First-principles data

Crystal; System; Theory; Remark; Result
amorphous 1:4:1 indium-gallium-zinc oxide; "Ga atom (bonded to 4 O; 3.51 Å from the defect) at an O vacancy holding one H (charge -1; as H on metal; the missing O was bonded to 2 Ga and 1 Zn; nearest metals Ga at 1.3 Å, Ga at 1.7 Å, Zn at 2.1 Å, Ga at 3.0 Å and Ga at 3.5 Å)"; r2SCAN meta-GGA; "such values missed their lab check; a learned potential made the glass; metals trap two of the electrons, and in HSE06 such forms are almost never as stable as charge +1"; "⁷¹Ga quadrupole coupling constant (C_Q) 17.7 MHz; η (EFG) 0.57"
amorphous Ga2O3; "Ga atom (bonded to 5 O; to 4 O without the defect; 3.69 Å from the defect) at an O vacancy (charge +2; the missing O was bonded to 3 Ga; nearest metals Ga at 2.0 Å, Ga at 2.2 Å, Ga at 2.6 Å, Ga at 3.1 Å and Ga at 3.4 Å)"; LAK on r2SCAN geometries; "such values missed their lab check; a learned potential made the glass"; ⁷¹Ga quadrupole coupling constant (C_Q) 11.4 MHz